First-principles data

loss of one Cl atom from adsorbed MoO(CH3)Cl2 to the Mo(110) surface, leaving MoO(CH3)Cl* and Cl* by rev-vdW-DF2 (remark: this method missed its lab check; a bond is so stretched that an adsorbate may be little more than its pieces) → activation barrier from the adsorbed reactant 0.16 eV
loss of one H atom from adsorbed HCOOH to the Ir(211) surface, leaving COOH* and H* by rev-vdW-DF2 (remark: this method missed its lab check; the saddle is mainly another motion than the bond's breaking) → activation barrier from the adsorbed reactant 0.10 eV, energy of the transition state relative to the gas-phase reactant -1.01 eV
loss of one H atom from adsorbed CH3NH to the Rh(111) surface, leaving CH2NH* and H* by r2SCAN+rVV10//rev-vdW-DF2 (remark: the same calculation in rev-vdW-DF2 missed its lab check; the slab's lower magnetic state isn't used) → activation barrier from the adsorbed reactant 0.55 eV
decomposition of surface-bound cyclo[C(CH(CH2)2)CHCC(CH3)(O)CHCH] to adsorbed cyclo[C(CH(CH2)2)CCHC(CH3)(O)CCH] and adsorbed H over Ru(10-15) by r2SCAN+rVV10//rev-vdW-DF2 (remark: the same calculation in rev-vdW-DF2 missed its lab check) → activation barrier from the adsorbed reactant 0.83 eV